First-principles data

Compound	Space group	Functional	Result
AgMoZr2	P4/mmm, no. 123	vdW-DF3-opt1	theoretical band-gap energy 0.00 eV
AsInRu	P-62m, no. 189	DFT-LDA	formation energy 0.19 eV atom⁻¹
BaNiGa	P-6m2	PET-OMat-S (machine-learned potential)	formation energy -0.23 eV atom⁻¹
FSSc	P4/nmm, no. 129	hybrid DFT (HSE06)	theoretical direct gap Eg,dir 1.643 eV